Simulation summary

We ran PBE+D3(BJ) on LiHP2O6 in R32, rhombohedral (remark: doubtful) and found that its orientationally averaged effective hole mass (harmonic average) is 2.683 m_0.
We ran DFT-PBE on a two-dimensional structure of Mo2W2Se3STe4 (isotropic in-plane strain of +0.5%) (remark: doubtful) and found that its orientationally averaged effective hole mass (harmonic average) is 3.429 m_0.
We ran rev-vdW-DF2 on Pd3P2S8 in P-3m1, trigonal (+3% [1-100] uniaxial strain, lateral dimensions fixed) and found that its orientationally averaged effective hole mass (harmonic average) is 1.340 m_0, its ΔE vs. the undeformed cell is 1.628 meV/atom and its stress along the uniaxial loading direction (positive for tension) is 0.739 GPa.
When AlInN2 in Pna21, orthorhombic ([010] axis strained uniaxially by +1%) is calculated with DFT-r2SCAN, the orientationally averaged effective hole mass (harmonic average) is 0.568 m_0, the ΔE vs. the undeformed cell is 0.847 meV/atom and the stress along the uniaxial loading direction (positive for tension) is 2.271 GPa.
When SnSi5C6 in P3m1 (-2.4% biaxial strain in the (10-10) plane) is calculated with DFT-PBEsol, the orientationally averaged effective hole mass (harmonic average) is 0.621 m_0, the ΔE vs. the undeformed cell is 20.80 meV/atom and the mean in-plane normal stress in the tension-positive convention is -12.67 GPa.
When Li5SbO5 in C2/m is calculated with GLLB-SC (remark: doubtful), the orientationally averaged effective hole mass (harmonic average) is 1.563 m_0.
When BiVCdO6 in P-1, triclinic is calculated with DFT (LDA), the orientationally averaged effective hole mass (harmonic average) is 1.471 m_0.
We ran BLYP on ZnCd2MgS4 in P3m1, trigonal (+2% [1-100] uniaxial strain, lateral dimensions fixed) and found that its orientationally averaged effective hole mass (harmonic average) is 0.486 m_0.
When SnZrBa2O6 in P4/mmm, tetragonal is calculated with DFT (LDA) (remark: doubtful), the orientationally averaged effective hole mass (harmonic average) is 1.136 m_0.
We ran DFT-PBE on Al3GaAs4 in Pm, monoclinic (shear strain of +2.25% between the [001] and [100] directions) and found that its orientationally averaged effective hole mass (harmonic average) is 0.207 m_0, its ΔE vs. the undeformed cell is 1.189 meV/atom and its τ is 0.717 GPa.
When zinc-blende CdSe ((001) in-plane biaxial strain of -1%) is calculated with r2SCAN+rVV10, the orientationally averaged effective hole mass (harmonic average) is 0.218 m_0, the ΔE vs. the undeformed cell is 0.727 meV/atom and the mean in-plane normal stress in the tension-positive convention is -0.405 GPa. Experiment gives unstrained CdSe (P63mc) a hole mass of 0.6 m_e.
We ran rev-vdW-DF2 on W2SeTe3 in P-6m2 (remark: doubtful) and found that its orientationally averaged effective hole mass (harmonic average) is 0.708 m_0.
When WSTe in R3m (at 2 GPa) is calculated with DFT (LDA), the orientationally averaged effective hole mass (harmonic average) is 0.741 m_0.
When defect chalcopyrite In2CdTe4 in I-4, tetragonal is calculated with rSCAN, the orientationally averaged effective hole mass (harmonic average) is 0.212 m_0.
When GaBAl4N6 in Cm is calculated with DFT (LDA), the orientationally averaged effective hole mass (harmonic average) is 0.791 m_0.
When GeSi3O8 in Cmmm, orthorhombic ([010] axis strained uniaxially by -2.25%) is calculated with DFT-PBE, the orientationally averaged effective hole mass (harmonic average) is 1.248 m_0, the ΔE vs. the undeformed cell is 7.106 meV/atom and the stress along the uniaxial loading direction (positive for tension) is -11.82 GPa.
When AlB5N6 in Amm2, orthorhombic (3 GPa) is calculated with rev-vdW-DF2 (remark: doubtful), the orientationally averaged effective hole mass (harmonic average) is 1.138 m_0.
When Mg3S2Se in Cm, monoclinic is calculated with vdW-DF2 (remark: doubtful), the orientationally averaged effective hole mass (harmonic average) is 0.787 m_0.
When a two-dimensional structure of Sn3Se5S is calculated with DFT-PBE, the orientationally averaged effective hole mass (harmonic average) is 0.409 m_0.
When GaInSe2 in P-6m2, hexagonal (using the InGaS2 cell parameters) is calculated with PBE+D3(BJ), the orientationally averaged effective hole mass (harmonic average) is 0.295 m_0.
When α-NaN3 (3 GPa) is calculated with rev-vdW-DF2, the orientationally averaged effective hole mass (harmonic average) is 2.297 m_0.
We ran AM05 on MgZn4S3Se2 in R3m (+2.4% uniaxial strain along [1-100]) and found that its orientationally averaged effective hole mass (harmonic average) is 0.398 m_0, its ΔE vs. the undeformed cell is 2.773 meV/atom and its stress along the uniaxial loading direction (positive for tension) is 1.774 GPa.
We ran DFT-PBE on ZrRbCsCl6 in F-43m, cubic ([110] axis strained uniaxially by -1.6%) (remark: doubtful) and found that its orientationally averaged effective hole mass (harmonic average) is 2.071 m_0.
When NbBiC2 in P63mc, hexagonal (1 GPa) is calculated with DFT (LDA) (remark: doubtful: the gap is so narrow that the bands may be inverted), the orientationally averaged effective hole mass (harmonic average) is 0.320 m_0.
We ran MS2 on LuCsC2O6 in C2/c, monoclinic (10 GPa) (remark: doubtful) and found that its orientationally averaged effective hole mass (harmonic average) is 3.118 m_0.
We ran DFT (LDA) on V2O5 in Pmmn (-1% uniaxial strain along [100]) and found that its orientationally averaged effective hole mass (harmonic average) is 1.786 m_0, its ΔE vs. the undeformed cell is 0.832 meV/atom and its stress along the uniaxial loading direction (positive for tension) is -2.245 GPa.
We ran TASK on rock-salt AgCl ((001) in-plane biaxial strain of +1%) and found that its orientationally averaged effective hole mass (harmonic average) is 0.618 m_0.
When Al2GaScN4 in Pm, monoclinic is calculated with DFT-PBE (remark: doubtful), the orientationally averaged effective hole mass (harmonic average) is 1.496 m_0.
When Mg4GeSiO8 in P3m1, trigonal ([0001] axis strained uniaxially by -1.6%) is calculated with rev-vdW-DF2, the orientationally averaged effective hole mass (harmonic average) is 2.672 m_0.
When Nb2O5 in I4/mmm, tetragonal is calculated with DFT-PBE (remark: doubtful), the orientationally averaged effective hole mass (harmonic average) is 1.490 m_0.
We ran DFT-PBEsol on Ag2SiO3 in Cmcm and found that its orientationally averaged effective hole mass (harmonic average) is 1.117 m_0.
When HfCs2S3 in P21/m, monoclinic (-2.25% [001] uniaxial strain, lateral dimensions fixed) is calculated with GLLB-SC (remark: doubtful), the orientationally averaged effective hole mass (harmonic average) is 0.960 m_0.